{"compound": "T-phase (P42/nmc) HfO2 (112) film with 12 layers of metal ions and vacuum on both sides", "system": "Miller indices referred to a 3.6 × 3.6 × 5.2 Å cell, clean surface, symmetry-constrained", "method": "r²SCAN+rVV10", "remark": "not checked against measurements", "bulk energy of the parent phase with respect to monoclinic P21/c bulk [meV per cation]": 127.8}